At the SCAN+rVV10 level, the (010) surface of TiTaAl<sub>4</sub> intermetallic [#63] (18.2 Å film) (remark: doubtful: it includes the strain energy of another functional's geometry) shows a surface energy of 2.1 J/m2. At the LDA level, MgScCuZn [F-43m] (remark: doubtful: it includes the strain energy of another functional's geometry) shows an energy of formation of -0.3 eV/atom. According to r2SCAN+SOC, the (110) surface of Ca<sub>5</sub>Zn<sub>4</sub>Ga intermetallic [#123] (10.2 Å film) (remark: doubtful: it includes the strain energy of another functional's geometry) has a surface energy of 0.7 J/m2. According to r²SCAN, a neutral In vacancy defect (Vac<sub>In</sub>) (site 4 of 5) in Al<sub>3</sub>In<sub>5</sub>PSb<sub>7</sub> [#6] (32-atom cell) has a mean outward shift of the defect site's first shell of neighbours of -0.170 Å and a largest shift of a host atom of 0.500 Å. According to LDA, neutral Cu at an interstitial site (Cu<sub>i</sub>) in lanthanum chromium fluoride (LaCrF<sub>6</sub>) [#225] (32-atom cell) has a net spin moment of the cell of 13 μB and a largest spin moment on one atom of 2.941 μB. At the BLYP level, a neutral Ni-on-Ag antisite in Ni4AgAl5 [P4/mmm] (40-atom cell) shows a density of states within about 0.4 eV of the Fermi level of 0.362 states/eV per atom. At the r²SCAN level, Ni at the Zn position (Ni<sub>Zn</sub>) in Mg<sub>2</sub>LaZn<sub>3</sub> intermetallic [#191] (1 in 18) shows a density of states within about 0.4 eV of the Fermi level of 0.453 states/eV per atom. According to r²SCAN, Te at the Sb position (Te<sub>Sb</sub>) (site 1 of 3) in Al<sub>2</sub>In<sub>2</sub>PSb<sub>3</sub> [#1] (1 in 12) has a lattice constant a of 4.404 Å, a lattice constant b of 7.614 Å, a lattice constant c of 7.593 Å, a mean distance from the doped site to its 4 nearest neighbours of 2.845 Å and a change in volume per atom of 1.048 %.